Simulation summary

RPBE//rev-vdW-DF2 gives adsorbed SiBr3Cl on the Mo–Si-terminated t-MoSi2(110) surface (t = tetragonal) (remark: the same calculation in rev-vdW-DF2 missed its lab check on binding energies) a harmonic free energy of adsorption at 10 Pa (200 °C) of 0.37 eV, a harmonic free energy of adsorption at 10 Pa (300 °C) of 0.63 eV and a harmonic free energy of adsorption at 10 Pa (400 °C) of 0.88 eV.

r²SCAN+rVV10//rev-vdW-DF2 gives the reaction BCl* → B* + Cl* on Mo(111) (remark: the same calculation in rev-vdW-DF2 missed its lab check; the saddle has no imaginary mode on a rigid slab; the saddle is mainly another motion than the bond's breaking; the top lies below the separated reactants or products) an activation barrier from the adsorbed reactant of -0.01 eV.

rev-vdW-DF2 gives the band of the up-and-down vibration of H bonded to three W (mixed with the in-plane vibration of H bonded to three W; one mode per cell) at the reacting site before the step Cl* + H* → HCl (earlier: HCl dissociates at a bond to H) on bare tungsten (110) substrate (1.1 nm² supercell) (remark: such values missed their lab check in r2SCAN+rVV10) a harmonic wavenumber of 1216 cm-1.

CCSD(T)//ωB97X-D3(BJ) gives the gas-phase dissociation GeMeF2 → GeMeF + F (remark: not checked against measurements) a bond dissociation energy at 0 K of 3.86 eV.